According to the RPA on a second structure type (on r2SCAN's orbitals), AsNiRh (#129) has a RPA relative energy of the half-Heusler phase of -15 meV per atom.
According to the RPA on a second structure type (on r2SCAN's orbitals), GeLiSc (#129) has a RPA relative energy of the half-Heusler phase of 92 meV per atom and an absolute RPA energy difference from the half-Heusler structure of 92 meV per atom.